First-principles data

* InNdO$_3$ (R3c, rhombohedral): r²SCAN (remark: 4f moments left out) total magnetic moment per atom 0.00 Bohr magnetons per atom